Computed values

r²SCAN+rVV10 predicts that LaAuTl2 in Cmcm has a ΔHf of -0.49 eV atom⁻¹.
r²SCAN predicts that the (20-1) facet of Pt2Bi3Sb in P21 has a work function φ of 4.51 eV.
r²SCAN+U predicts that Na2CrF4 in P21/c (remark: the magnetic order is undecided) has a magnetization M of 0.57 Bohr magnetons per atom.
r²SCAN predicts that HfTiAl6 in P4/mmm has a root-mean-square Fermi speed ⟨v_F²⟩^(1/2) of 5.99 10⁵ m/s, a ħω_p,a of 4.66 eV, an intraband plasma frequency for b-axis polarisation of 4.66 eV and an unscreened plasma frequency along c of 4.02 eV.